compound; case; theory; remark; log10 of the equilibrium constant at 25 °C
aqueous ligand substitution [TeO(H3SiO4)(OH)4]⁻ + H4SiO4 → [TeO(H3SiO4)2(OH)3]⁻ + H2O; ligand, in any protonation state: silicate; LC-ωPBE-D3(BJ)/SMD//B3LYP-D4 with no outer waters; not checked against measurements, and ωB97M-V/SMD's mean absolute error on binding constants is 9.3 log units; 1.3